| crystal | space group | case | theory | result |
|---|---|---|---|---|
| body-centered cubic Au | - | - | DFT (r2SCAN) | density of states at the Fermi level 0.282 states/eV per atom; ⟨vF⟩ 14.64 10⁵ m/s; elastic constant C11 147.1 GPa; elastic constant C12 157.0 GPa; elastic constant C44 56.24 GPa |
| Pb₂ZrNbO₆ | Pmm2 | - | DFT (PBE) | density of states at the Fermi level 0.310 states/eV per atom |
| InS | Fm3̄m | - | WC | density of states at the Fermi level 0.527 states/eV per atom; ⟨vF⟩ 7.544 10⁵ m/s |
| L12 Pt₃Pb | Pm3̄m | - | DFT (PBEsol) | density of states at the Fermi level 0.306 states/eV per atom; ⟨vF⟩ 2.857 10⁵ m/s; polycrystalline shear modulus in the Voigt-Reuss-Hill approximation 51.68 GPa; Hill-averaged Young's modulus 143.0 GPa; elastic constant C11 255.2 GPa; elastic constant C12 180.6 GPa |
| Ni₂Cu₂InGa | P6̄m2 | - | DFT (PBE) | density of states at the Fermi level 0.498 states/eV per atom |
| TiNi | P4/nmm | - | DFT (LDA) | density of states at the Fermi level 1.082 states/eV per atom; ⟨vF⟩ 2.209 10⁵ m/s |
| CuO | Fm-3m | - | DFT (PBE) | density of states at the Fermi level 0.757 states/eV per atom; ⟨vF⟩ 4.547 10⁵ m/s |
| HfMoN2 | P-3m1 | - | DFT (r2SCAN) | density of states at the Fermi level 0.241 states/eV per atom; ⟨vF⟩ 4.120 10⁵ m/s |
| Pd₅AuSn₂ | Pmm2 | at 2.5 GPa | DFT (PBE) | density of states at the Fermi level 0.400 states/eV per atom |
| Heusler MgNi₂In | - | +0.75% (001) biaxial strain | DFT (PBEsol) | density of states at the Fermi level 0.602 states/eV per atom; ⟨vF⟩ 5.839 10⁵ m/s |
| PbVCO | P3m1 | - | DFT (PBEsol) | density of states at the Fermi level 0.199 states/eV per atom; ⟨vF⟩ 5.225 10⁵ m/s |
| PtGe | F4̄3m | at 4 GPa | PW91 | density of states at the Fermi level 0.426 states/eV per atom; ⟨vF⟩ 9.355 10⁵ m/s; elastic constant C11 114.1 GPa; elastic constant C12 126.2 GPa; elastic constant C44 -14.97 GPa |
| TaZnB₄ | Pmmm | - | r2SCAN+SOC | density of states at the Fermi level 0.172 states/eV per atom |
| NbPt₂Se₃S₃ | - | two-dimensional (2D) nanosheet | LDA (VWN) | density of states at the Fermi level 0.351 states/eV per atom |
| Ti₃Zn | Pm3̄m | in the Ti₃Ag lattice | DFT (r2SCAN) | density of states at the Fermi level 1.147 states/eV per atom; ⟨vF⟩ 1.878 10⁵ m/s |